Computed values

[r²SCAN+rVV10] P21/m HfTe3(001) on R-3m RbErO2(0001): shortest nearest-neighbour distance across the interface = 3.73 Å, interface dipole Δ = 3.52 eV
[r²SCAN+rVV10] ErAs(100) deposited on Ba3MgNb2O9(01-11): shortest nearest-neighbour distance across the interface = 2.38 Å, interface dipole Δ = 0.75 eV